At the transition-state theory on HSE06-D3(BJ)//r²SCAN+rVV10 level, the reaction O-H* + SiH3Me → O-SiH2Me* + H2 (SiH3Me = methylsilane) on methylated amorphous SiO2 (a model of SiOCH), with 2.8 Si-CH3 and 1.4 OH per nm² (1.45 nm² cell, gas at 10 Pa) (remark: not checked against measurements; one patch of a glass that a learned potential made; the slab may have a lower form) shows a base-10 logarithm of the product desorption rate constant in s⁻¹ at 250 °C of 12.5.